With optB88-vdW//rev-vdW-DF2, we obtain for a layer of adsorbed SiH3 on silicon-terminated TiSi2 (111) with the C54 structure (Strukturbericht) (1.36 nm² cell) (remark: not checked against measurements; the surface itself rearranges; at best metastable in rev-vdW-DF2) an adlayer formation energy per adsorbate at 8.8/nm², with gaseous SiH4 and H2 as reference states of -0.23 eV.
With optB88-vdW//rev-vdW-DF2, we obtain for Co/Si-terminated CoSi2(110) with additional Co adatoms on top (1.21 nm² cell) (remark: not checked against measurements; lies above a mixture of thinner and denser layers in rev-vdW-DF2; may be far too high, as forms that rebuild the surface were set aside) an average formation energy per adsorbate with respect to solid Co, 17.3 adsorbates/nm² of 0.27 eV.
With r²SCAN+rVV10//rev-vdW-DF2, we obtain for an adlayer of NH on Si-terminated NiSi2(111) (1.15 nm² cell) (remark: not checked against measurements; the surface itself rearranges; at best metastable in rev-vdW-DF2; lies above a mixture of thinner and denser layers in rev-vdW-DF2) an adlayer formation energy per adsorbate at 11.3/nm², with gaseous NH3 and H2 as reference states of 0.19 eV.
With RPBE//rev-vdW-DF2, we obtain for C2H5/Al3Ti(110) adlayer system with Al termination (1.4 nm² cell) (remark: not checked against measurements; the surface itself rearranges; may be far too high, as forms that rebuild the surface were set aside) an adlayer formation energy per adsorbate at 8.6/nm², with gaseous CH4 and H2 as reference states of 2.49 eV.
Calculations on an adlayer of RhCp on Rh(211) (1.07 nm² cell) with RPBE//rev-vdW-DF2 (remark: not checked against measurements; at best metastable in rev-vdW-DF2; a forced packing, past saturation) yield an average formation energy per adsorbed species at 4.7 per square nanometre, referred to solid rhodium and the gases CH4 and H2 of 7.19 eV.
With rev-vdW-DF2, we obtain for an adlayer of acac on Al/Co-terminated CoAl(110) (0.91 nm² cell, acac: acetylacetonate) (remark: not checked against measurements) a mean energy of formation per adspecies at a surface density of 1.1 nm⁻², relative to CH4(g), H2O(g) and H2(g) of 3.47 eV.
Calculations on C2H5/Ru(0001) (1.02 nm² cell) with r²SCAN+rVV10//rev-vdW-DF2 (remark: at best metastable in rev-vdW-DF2; a forced packing, past saturation) yield an adlayer formation energy per adsorbate at 9.8/nm², with gaseous CH4 and H2 as reference states of 1.88 eV and an adlayer formation energy per adsorbate at 10.8/nm², with gaseous CH4 and H2 as reference states of 2.33 eV.
With optB88-vdW//rev-vdW-DF2, we obtain for an adlayer of acac on Ni/Si-terminated NiSi(010) (axes b < a < c) (1.16 nm² cell, acac: acetylacetonate) (remark: not checked against measurements; at best metastable in rev-vdW-DF2; a forced packing, past saturation) a mean energy of formation per adspecies at a surface density of 5.2 nm⁻², relative to CH4(g), H2O(g) and H2(g) of 5.06 eV.
Calculations on an adlayer of HCOO on Ni(111) (0.85 nm² cell) with RPBE//rev-vdW-DF2 (remark: not checked against measurements; the surface itself rearranges; at best metastable in rev-vdW-DF2; a forced packing, past saturation) yield a mean energy of formation per adspecies at a surface density of 11.8 nm⁻², relative to H2O(g), CH4(g) and H2(g) of 3.47 eV.
Calculations on a layer of adsorbed CN on Si-terminated hexagonal MoSi2(10-11) (1.07 nm² cell) with optB88-vdW//rev-vdW-DF2 (remark: not checked against measurements; the surface itself rearranges; at best metastable in rev-vdW-DF2; lies above a mixture of thinner and denser layers in rev-vdW-DF2; may be far too high, as forms that rebuild the surface were set aside) yield a mean energy of formation per adspecies at a surface density of 9.4 nm⁻², relative to CH4(g), NH3(g) and H2(g) of 2.43 eV and a mean energy of formation per adspecies at a surface density of 11.2 nm⁻², relative to CH4(g), NH3(g) and H2(g) of 2.50 eV.
Calculations on CHC/Ir(211) (1.09 nm² cell) with rev-vdW-DF2 yield an adlayer formation energy per adsorbate at 0.9/nm², with gaseous CH4 and H2 as reference states of 1.49 eV, an adlayer formation energy per adsorbate at 2.7/nm², with gaseous CH4 and H2 as reference states of 1.51 eV, an adlayer formation energy per adsorbate at 3.7/nm², with gaseous CH4 and H2 as reference states of 1.73 eV, an adlayer formation energy per adsorbate at 5.5/nm², with gaseous CH4 and H2 as reference states of 2.04 eV, an adlayer formation energy per adsorbate at 6.4/nm², with gaseous CH4 and H2 as reference states of 2.25 eV and an adlayer formation energy per adsorbate at 7.3/nm², with gaseous CH4 and H2 as reference states of 2.42 eV.
Calculations on MnP-type RhSi(011) (axes b < a < c), Si-terminated, with an atomic O adlayer (1.58 nm² cell) with RPBE//rev-vdW-DF2 (remark: not checked against measurements; the surface itself rearranges; at best metastable in rev-vdW-DF2; may be far too high, as forms that rebuild the surface were set aside) yield a mean reaction energy per adsorbate for forming the adlayer from O2(g), at 15.2 nm⁻² of -1.73 eV.